Computed values

ZnInF5 (space group C2/c)
functional: r²SCAN
magnitude of the In quadrupole coupling constant: 211 MHz
position of the highest-frequency peak in the indium NQR spectrum: 34.7 MHz

ScRu2Si (space group Cmcm)
functional: r²SCAN
magnitude of the Ru quadrupole coupling constant: 49.7 MHz
position of the highest-frequency peak in the ruthenium NQR spectrum: 13.8 MHz
V_zz(Si): 2.74 ×10²¹ V/m²
quadrupole asymmetry parameter for silicon: 0.59

Nb2VPd (space group P4/mmm)
functional: r²SCAN
magnitude of the V quadrupole coupling constant: 4.80 MHz
position of the highest-frequency peak in the vanadium NQR spectrum: 1.03 MHz
V_zz(Pd): -8.75 ×10²¹ V/m²
quadrupole asymmetry parameter for palladium: 0.00
magnitude of the Pd quadrupole coupling constant: 140 MHz
position of the highest-frequency peak in the palladium NQR spectrum: 41.9 MHz

Zr4CuZn (space group P4/mmm)
functional: r²SCAN
magnitude of the Zn quadrupole coupling constant: 2.41 MHz
position of the highest-frequency peak in the zinc NQR spectrum: 0.723 MHz

SrCaCuS3 (space group Cmcm)
functional: r²SCAN
magnitude of the Ca quadrupole coupling constant: 0.543 MHz
position of the highest-frequency peak in the calcium NQR spectrum: 0.115 MHz
V_zz(Cu): -6.79 ×10²¹ V/m²
quadrupole asymmetry parameter for copper: 0.50
magnitude of the Cu quadrupole coupling constant: 36.1 MHz
position of the highest-frequency peak in the copper NQR spectrum: 18.8 MHz

Pd3GeAs (space group Pmc2_1)
functional: r²SCAN
magnitude of the As quadrupole coupling constant: 67.8 MHz
position of the highest-frequency peak in the arsenic NQR spectrum: 34.3 MHz

Zr2NbSn (space group P4/mmm)
functional: r²SCAN
magnitude of the Nb quadrupole coupling constant: 23.2 MHz
position of the highest-frequency peak in the niobium NQR spectrum: 3.87 MHz
V_zz(Sn): 1.32 ×10²¹ V/m²
quadrupole asymmetry parameter for tin: 0.00

MgPd2Ga2 (space group P4/mbm)
functional: r²SCAN
magnitude of the Pd quadrupole coupling constant: 65.0 MHz
position of the highest-frequency peak in the palladium NQR spectrum: 19.4 MHz
V_zz(Ga): 3.28 ×10²¹ V/m²
quadrupole asymmetry parameter for gallium: 0.94
magnitude of the Ga quadrupole coupling constant: 13.6 MHz
position of the highest-frequency peak in the gallium NQR spectrum: 7.70 MHz

Ba2Pt4GaSb3 (space group P-4m2)
functional: r²SCAN
magnitude of the Ga quadrupole coupling constant: 8.83 MHz
position of the highest-frequency peak in the gallium NQR spectrum: 4.41 MHz

AgMnIO6 (space group P312)
functional: r²SCAN
magnitude of the O quadrupole coupling constant: 7.43 MHz
position of the highest-frequency peak in the oxygen NQR spectrum: 2.00 MHz

CaMoSiO5 (space group C2/c)
functional: r²SCAN+U
magnitude of the Mo quadrupole coupling constant: 6.76 MHz
position of the highest-frequency peak in the molybdenum NQR spectrum: 1.92 MHz
V_zz(Si): 0.93 ×10²¹ V/m²
quadrupole asymmetry parameter for silicon: 0.25

Ti2Co3Si (space group P6_3/mmc)
functional: r²SCAN
magnitude of the Co quadrupole coupling constant: 27.0 MHz
position of the highest-frequency peak in the cobalt NQR spectrum: 5.45 MHz
V_zz(Si): -2.48 ×10²¹ V/m²
quadrupole asymmetry parameter for silicon: 0.00

BaMg2Ag3 (space group Cmcm)
functional: r²SCAN
magnitude of the Mg quadrupole coupling constant: 2.60 MHz
position of the highest-frequency peak in the magnesium NQR spectrum: 0.720 MHz

BaOsO4Br (space group C2/m)
functional: r²SCAN+rVV10
magnitude of the Br quadrupole coupling constant: 104 MHz
position of the highest-frequency peak in the bromine NQR spectrum: 51.9 MHz

Mg2GaNbN4 (space group Pmn2_1)
functional: r²SCAN
magnitude of the Ga quadrupole coupling constant: 7.33 MHz
position of the highest-frequency peak in the gallium NQR spectrum: 3.80 MHz
V_zz(Nb): 6.29 ×10²¹ V/m²
quadrupole asymmetry parameter for niobium: 0.86
magnitude of the Nb quadrupole coupling constant: 48.6 MHz
position of the highest-frequency peak in the niobium NQR spectrum: 7.60 MHz

Pd14CuAs (space group Amm2)
functional: r²SCAN
magnitude of the As quadrupole coupling constant: 36.3 MHz
position of the highest-frequency peak in the arsenic NQR spectrum: 18.4 MHz